DFT results

According to PET-MAD-S 1.6 (machine-learned potential), MoRu2Si in P4/mmm has a lowest optical-branch frequency at the BZ center (negative for an imaginary mode) of 130.9 cm-1.

At the DFT-PBEsol level, cubic Ag3TaTe4 in P-43m shows a lowest optical-branch frequency at the BZ center (negative for an imaginary mode) of 38.42 cm-1, an orientationally averaged electronic relative permittivity εr,∞ of 7.477, a κl,avg (300 K) of 2.800 W/m-K, a mean κ_lat of the monoisotopic crystal at T = 300 K of 2.817 W/m-K, a long-wavelength index of refraction (isotropic average) of 2.734 and a linear birefringence (e-ray index minus o-ray index) of 0.000.

At the PET-OMat-S (machine-learned potential) level, L12 TiPt3 in Pm-3m (at 8 GPa) shows a lowest optical-branch frequency at the BZ center (negative for an imaginary mode) of 111.6 cm-1.

According to SevenNet-l3i5 (machine-learned potential), Lu2In2S in R-3m has a lowest optical-branch frequency at the BZ center (negative for an imaginary mode) of 39.83 cm-1.

At the DFT-PBEsol level, trigonal SbNO in P32 shows a lowest optical-branch frequency at the BZ center (negative for an imaginary mode) of 105.3 cm-1.

At the PET-OMAD-S (machine-learned potential) level, stannite-type Cu2ZnSnSe4 (-2% biaxial strain in the (110) plane) shows a lowest optical-branch frequency at the BZ center (negative for an imaginary mode) of 54.39 cm-1.

At the rVV10 level, YAlI4 in C2/m (on the lattice of YGaI4) shows a lowest optical-branch frequency at the BZ center (negative for an imaginary mode) of 35.40 cm-1.

At the EAM (force field) level, tetragonal FeNi3Al4 in P4/mmm (+1.2% biaxial strain in the (100) plane) shows a lowest optical-branch frequency at the BZ center (negative for an imaginary mode) of 90.65 cm-1.

At the PET-MAD-S 1.6 (machine-learned potential) level, CdPbF6 in R-3 (-1.5% biaxial strain in the (0001) plane) shows a lowest optical-branch frequency at the BZ center (negative for an imaginary mode) of 84.30 cm-1.

According to hybrid DFT (HSE06), Ca2AuBi in Fm-3m (-1.5% biaxial strain in the (001) plane) has a lowest optical-branch frequency at the BZ center (negative for an imaginary mode) of 37.70 cm-1.

According to DFT (r2SCAN), rhombohedral CaIn2PbBr6 in R3 (+3% uniaxial strain along [0001], other dimensions held) has a lowest optical-branch frequency at the BZ center (negative for an imaginary mode) of 31.34 cm-1, an orientationally averaged electronic relative permittivity εr,∞ of 3.883, a long-wavelength index of refraction (isotropic average) of 1.970 and a linear birefringence (e-ray index minus o-ray index) of -0.020.

At the PET-MAD-S 1.6 (machine-learned potential) level, HfZr2Co3Zn3In3 in Imm2 (+1% biaxial strain in the (001) plane) shows a lowest optical-branch frequency at the BZ center (negative for an imaginary mode) of 48.19 cm-1.

According to DFT (r2SCAN), HfTiN2S in I4mm (+0.5% biaxial strain in the (001) plane) has a lowest optical-branch frequency at the BZ center (negative for an imaginary mode) of 65.01 cm-1.

According to PET-OMAD-S (machine-learned potential), trigonal Ta2RuV2N5 in P3m1 has a lowest optical-branch frequency at the BZ center (negative for an imaginary mode) of -194.0 cm-1.

According to DFT-PBEsol, Pb2Fe2OS2F2 in I4/mmm (-3% biaxial strain in the (001) plane) has a lowest optical-branch frequency at the BZ center (negative for an imaginary mode) of 48.69 cm-1.

According to DFT-PBEsol, orthorhombic Sc2SSe2 in Immm has a lowest optical-branch frequency at the BZ center (negative for an imaginary mode) of 107.6 cm-1, a κl,avg (300 K) of 9.022 W/m-K and a mean κ_lat of the monoisotopic crystal at T = 300 K of 9.189 W/m-K.

According to PBEsol+D3(BJ)-ATM+SOC, rutile SnO2 in P42/mnm (+1.5% biaxial strain in the (100) plane) has a lowest optical-branch frequency at the BZ center (negative for an imaginary mode) of 106.4 cm-1.

According to DFT (r2SCAN), Mg2Cu3Bi in R-3m has a lowest optical-branch frequency at the BZ center (negative for an imaginary mode) of 67.89 cm-1.

According to DFT (r2SCAN), Cu10SnGe in C2/m (at 1.5 GPa) has a lowest optical-branch frequency at the BZ center (negative for an imaginary mode) of 64.27 cm-1.

At the DFT-PBEsol level, monoclinic Cu4Mg2SiGeS8 in Pm shows a lowest optical-branch frequency at the BZ center (negative for an imaginary mode) of 56.85 cm-1.

According to PET-MAD-S 1.6 (machine-learned potential), orthorhombic WNbSi in Pmmn (remark: doubtful: it relaxed to a cell whose proportions differ from the given one's by over 8%) has a lowest optical-branch frequency at the BZ center (negative for an imaginary mode) of 129.6 cm-1.

At the DFT (r2SCAN) level, rhombohedral La2OSeF2 in R-3m shows a lowest optical-branch frequency at the BZ center (negative for an imaginary mode) of 54.75 cm-1.

At the DFT (r2SCAN) level, orthorhombic BaCaGa4O8 in Imm2 (at 20 GPa) shows a lowest optical-branch frequency at the BZ center (negative for an imaginary mode) of 105.2 cm-1, an orientationally averaged electronic relative permittivity εr,∞ of 3.439 and a long-wavelength index of refraction (isotropic average) of 1.855.

At the DFT (r2SCAN) level, hexagonal Co2Ir in P-6m2 (on the lattice of Ru2Ir) shows a lowest optical-branch frequency at the BZ center (negative for an imaginary mode) of 12.45 cm-1.